First-principles data

MgHgSn2As3P [P1] by PBEsol0+SOC → theoretical Eg 1.28 eV
tetragonal intermetallic CrMn2Ni [P4/mmm], uniaxial strain ε = +0.75% along [100] by DFT (r2SCAN) (remark: doubtful) → theoretical Eg 0.00 eV